Calculations on UCoRbS3 (space group Cmcm) with r²SCAN yield an electron spin polarisation at ε_F of -100 %.
With r²SCAN, we obtain for LaYCo8B2 (space group P6/mmm) an electron spin polarisation at ε_F of -43 %.
With r²SCAN, we obtain for Sc2Ce2Si2O (space group I4/mmm) an electron spin polarisation at ε_F of 60 %.
With r²SCAN, we obtain for Co11Ce3B4 (space group P6/mmm) an electron spin polarisation at ε_F of -43 %.
Calculations on Tl2MnI2Br4 (space group C2/m) with r2SCAN+U+rVV10 yield an electron spin polarisation at ε_F of -32 %.
With r²SCAN, we obtain for CoPt2Zn (space group P4/mmm) an electron spin polarisation at ε_F of -25 %.